Computed values

Calculations on GeK<sub>7</sub>O<sub>8</sub>P (P2<sub>1</sub>, #4) (temperature: 300) with DFT (r2SCAN) yield a lattice thermal conductivity along c at 300 K by the Boltzmann equation in r2SCAN of 0.78 W/(m K). With DFT (r2SCAN), we obtain for AgGeSbSe<sub>3</sub> (Cc, #9) a formation energy of -0.2 eV/atom. Calculations on AuS<sub>2</sub>V (P6<sub>3</sub>/mmc, #194) with DFT (r2SCAN) yield a shear modulus of 51 GPa and a Young's modulus of 127 GPa. Calculations on Dy₂RhAg (111) (Fm3̄m, cubic) with DFT (r2SCAN) yield a surface energy of 1.2 J/m2. Calculations on O<sub>13</sub>Ti<sub>5</sub>V<sub>2</sub> (P-1, #2) (temperature: 300) with DFT (r2SCAN) (remark: without scattering by spins) yield a lattice thermal conductivity in its best direction at 300 K by the Boltzmann equation in r2SCAN of 4.26 W/(m K), a mean lattice thermal conductivity with one isotope of each element at 300 K by the Boltzmann equation in r2SCAN of 3.68 W/(m K), a lattice thermal conductivity along a at 300 K by the Boltzmann equation in r2SCAN of 3.77 W/(m K), a lattice thermal conductivity along b at 300 K by the Boltzmann equation in r2SCAN of 4.11 W/(m K) and a lattice thermal conductivity along c at 300 K by the Boltzmann equation in r2SCAN of 3.15 W/(m K). With r²SCAN+rVV10, we obtain for As<sub>2</sub>HfS<sub>2</sub> (R-3m, #166) a shear modulus of 25 GPa and a Young's modulus of 59 GPa. Calculations on calcite-type iron borate (temperature: 300, grain: 20) with Boltzmann equation in r²SCAN+U yield a mean width of the phonons, as a share of their frequency, at 300 K by the Boltzmann equation in r2SCAN+U of 1.02 % and a share of the lattice thermal conductivity that is tunnelling between modes at 300 K by the Boltzmann equation in r2SCAN+U of 1.86 %. Calculations on NdInO<sub>3</sub> (neodymium indate) (P6<sub>3</sub>cm, #185) (gap: G0W0) with the Bethe-Salpeter equation (on r²SCAN's bands, from G0W0's gap) (remark: 4f levels left out) yield a computed photon energy of the first bright exciton (counted from G0W0's gap) of 3.99 eV. Calculations on AlAs<sub>3</sub>CdSi (C222<sub>1</sub>, #20) with HSEsol yield a static dielectric constant of 12. Calculations on ordered CsSn<sub>0.5</sub>Si<sub>1.5</sub>As<sub>3</sub> (C2/c, #15) with DFT (r2SCAN) yield a density of 4.40 g/cm³, an energy above competing phases of 21 meV/atom and a cohesive energy of 3.33 eV/atom. Calculations on LiNaS<sub>3</sub>ScSeY (R3m, #160) with hybrid DFT (HSE06) yield a computed least direct gap of 3.30 eV. With hybrid DFT (HSE06), we obtain for FeAsO<sub>4</sub> (ferric arsenate) (Cmmm, #65) a net magnetic moment of 0.0 μB/atom. With the Bethe-Salpeter equation for an X-ray absorption spectrum (on r²SCAN's bands), we obtain for F<sub>7</sub>MoNO (P1, #1) a cross-section at the first peak of the N K edge by the Bethe-Salpeter equation of 12.25 Mb. Calculations on Rb2HfO3 (P21/m) with r²SCAN0 yield a formation energy of -2.6 eV/atom. With r²SCAN+U, we obtain for Li2Ni3O5 (C2/m) a bulk modulus of 162 GPa. With DFT (r2SCAN), we obtain for B<sub>6</sub>Mg<sub>4</sub>O<sub>13</sub> (I-43m, #217) (temperature: 300) a share of the heat-carrying phonons' scattering that is by four-phonon collisions at 300 K by the Boltzmann equation in r2SCAN of 3.1 % and a free path beyond which half of the heat is carried at 300 K by the Boltzmann equation in r2SCAN of 80.6 nm. With hybrid DFT (HSE06), we obtain for As<sub>4</sub>Ga<sub>6</sub>O<sub>15</sub> (P-1, #2) a computed band gap of 4.9 eV. Calculations on ordered Ga<sub>0.2</sub>Al<sub>0.8</sub>As (P2<sub>1</sub>, #4) (temperature: 300) with Boltzmann equation in r²SCAN yield a mean lattice thermal conductivity in r2SCAN at 300 K of 38.4 W/(m K), a lattice thermal conductivity in its worst direction at 300 K by the Boltzmann equation in r2SCAN of 36.47 W/(m K), a ratio of the best direction's lattice thermal conductivity to the worst's at 300 K by the Boltzmann equation in r2SCAN of 1.11, a mean width of the phonons, as a share of their frequency, at 300 K by the Boltzmann equation in r2SCAN of 0.30 % and a share of the lattice thermal conductivity that is tunnelling between modes at 300 K by the Boltzmann equation in r2SCAN of 1.00 %. Calculations on CrFKO<sub>4</sub>Zn (P-1, #2) with DFT (r2SCAN) yield a lattice thermal conductivity along a at 300 K by the Boltzmann equation in r2SCAN of 1.76 W/(m K), a lattice thermal conductivity along b at 300 K by the Boltzmann equation in r2SCAN of 1.57 W/(m K), a lattice thermal conductivity along c at 300 K by the Boltzmann equation in r2SCAN of 1.93 W/(m K), a free path beyond which half of the heat is carried at 300 K by the Boltzmann equation in r2SCAN of 6.1 nm, a mean lattice thermal conductivity with one isotope of each element at 300 K by the Boltzmann equation in r2SCAN of 1.74 W/(m K) and a share of the heat-carrying phonons' scattering that is by four-phonon collisions at 300 K by the Boltzmann equation in r2SCAN of 14.8 %. With DFT (r2SCAN), we obtain for LiBa₂GaP₂Se (I4̄m2) a net magnetic moment of 0.0 μB/atom. With HSE06+D3, we obtain for AlNaSn<sub>3</sub> (Pnma, #62) a formation energy of -0.1 eV/atom. Calculations on GeSi<sub>4</sub>Sn (P2/m, #10) with Boltzmann equation in the hybrid HSE06 yield a share of the lattice thermal conductivity that is tunnelling between modes at 300 K by the Boltzmann equation in HSE06 of 1.01 %, a ratio of the lattice thermal conductivity in HSE06 at 300 K in the best direction to that in the worst of 2.9, a lattice thermal conductivity in HSE06 at 300 K in the worst direction of 10.02 W/(m K), a mean width of the phonons, as a share of their frequency, in HSE06 at 300 K of 0.4 % and a mean lattice thermal conductivity at 300 K by the Boltzmann equation in HSE06 of 19.82 W/(m K). With r²SCAN+U, we obtain for O<sub>6</sub>Ta<sub>2</sub>Ti (P4<sub>2</sub>/mnm, #136) a lowest optical vibration of 52 cm⁻¹. Calculations on normal spinel magnesium orthotitanate (Fd-3m, #227) (temperature: 300, mass of: Mg, mass: 65.4) with Boltzmann equation in r²SCAN+U, with Mg's mass set to 65.4 yield a share of the lattice thermal conductivity that is tunnelling between modes at 300 K by the Boltzmann equation in r2SCAN+U, with one element's mass changed of 2.92 %, a share of the heat-carrying phonons' scattering that is by four-phonon collisions at 300 K by the Boltzmann equation in r2SCAN+U, with one element's mass changed of 4.1 %, a free path beyond which half of the heat is carried at 300 K by the Boltzmann equation in r2SCAN+U, with one element's mass changed of 150.1 nm, a lattice thermal conductivity along a at 300 K by the Boltzmann equation in r2SCAN+U, with one element's mass changed of 19.56 W/(m K), a lattice thermal conductivity along b at 300 K by the Boltzmann equation in r2SCAN+U, with one element's mass changed of 19.56 W/(m K) and a lattice thermal conductivity along c at 300 K by the Boltzmann equation in r2SCAN+U, with one element's mass changed of 19.56 W/(m K).